crystal & method & thermal ionisation energy of the first trapped electron [eV] & relaxation energy (1st e⁻) [eV] \\
\hline
four-coordinate vacancy with two Al neighbors in HfO$_2$ at a relative chemical potential Δμ(O) of −4 eV & VASP (HSE06 single points, Freysoldt) & 0.852 & 1.40 \\